First-principles data

| Crystal | Space group | Case | Theory | Work function [eV] |
|---|---|---|---|---|
| Ru3CuAl2 | P-3m1, #164 | (10-10) slab, d_slab = 10.9 Å | HSE06 | 4.80 |